First-principles data

According to rev-vdW-DF2//r²SCAN+rVV10, the reaction NH3 → NH2* + H* (dissociative adsorption) on clean monoclinic HfO2(-111) (1.31 nm² cell) (remark: r2SCAN+rVV10 missed its lab check on barriers) has an activation energy from the adsorbed state of 0.65 eV, a relative energy of the TS (separated reactants = 0) of -0.67 eV and a reverse barrier of -0.01 eV.

According to binary-encounter-Bethe (BEB) theory on Hartree-Fock orbitals with an ωB97M-V threshold, gaseous InMe2(hfac) (name: (hexafluoroacetylacetonato)dimethylindium) (remark: this method missed its lab check) has a maximum total EI cross section of 24.0 Å².

At the r²SCAN+rVV10 level, a 2-atom Pd nanocluster on β-Si3N4(10-10) whose surface holds 4.5 NH2 and 4.5 NH per nm² (lowest form found, unreacted with the surface) (remark: this method missed its lab check; this method wrongly makes the bulk metal magnetic) shows an energy per atom above the bulk-metal reference of 2.31 eV.

At the r²SCAN+rVV10 level, a substrate-free Hf0.5Zr0.5O2 film 5 cation layers thick, cut parallel to the (111) plane of the monoclinic P21/c crystal (Hf and Zr in alternate planes, with 4 × (O replaced by 2 F) on each face per 49 Å² cell) (remark: not checked against measurements) shows a mean bond length in cation plane 1 from each surface, averaged over both sides of 2.091 angstrom, a mean bond length in cation plane 2 from each surface, averaged over both sides of 2.135 angstrom and a mean bond length in cation plane 3 from each surface, averaged over both sides of 2.133 angstrom.

At the DD-PBE0 on HSE06 geometries level, a defect pair of a Si dopant on a Zr site and a Hf dopant on a Zr site in monoclinic O2Zr in P2_1/c (charge -1, spin 1/2, about C1 symmetry, nucleus: Zr with 7 O at 2.03 to 2.31 Å, 2.93 Å from the atom with the most spin) (remark: the isotropic part lacks core polarization) shows a b(⁹¹Zr) (axial hf coupling, A∥ = a + 2b) of -0.65 MHz.

At the r²SCAN level, Ge4La3Rh4 in Immm (r2SCAN structure, axes a < b < c) shows a ballistic conductance per unit area across the (001) plane of 0.181 ×10¹⁵ S/m², a ballistic conductance per unit area across the (100) plane of 0.388 ×10¹⁵ S/m², a ballistic conductance per unit area across the (010) plane of 0.350 ×10¹⁵ S/m², a ballistic conductance per unit area across the (110) plane of 0.366 ×10¹⁵ S/m², a ballistic conductance per unit area across the (101) plane of 0.387 ×10¹⁵ S/m² and a ballistic conductance per unit area across the (011) plane of 0.347 ×10¹⁵ S/m².

At the ωB97M-V/SMD//B3LYP-D4 level, the Si–F bond-breaking reaction in the aqueous acid hydrolysis of Si(OH)3-F by H3O⁺ (6 further explicit waters, etchant at 1 mol/L, associative path) (remark: this method missed its lab check; the change with temperature is unreliable; probably too high, as the hydronium must stay beside the bond) shows a ΔG‡(80 °C, largest rise from reactants or any earlier minimum) of 89.6 kJ mol⁻¹, a lg(k/s⁻¹) per bond from Eyring theory at 80 °C and c(etchant) = 1 mol/L of -0.4, a ΔG‡(160 °C, largest rise from reactants or any earlier minimum) of 107.9 kJ mol⁻¹ and a lg(k/s⁻¹) per bond from Eyring theory at 160 °C and c(etchant) = 1 mol/L of -0.1.

At the TASK level, an oxygen vacancy near the a-Al2O3/β-Ga2O3(-201) interface (3.7 Å into the amorphous Al2O3 from interface 1, at a site bonded to 3 Al) (remark: one site in one model; a lower structure may be missing; the same calculation in HSE06 missed its lab check) shows a U_eff (q = +1) of -0.13 eV.